{"formula": "YAs2P", "sg": "No. 6", "xc": "r²SCAN", "average distance from the Y site to its 9 nearest neighbors [Å]": 3.014}